Computed values

BeB4O6(OH)2 (No. 4)
functional: HSE06 hybrid DFT
calculated smallest direct band-gap energy Eg,dir: 9.20 eV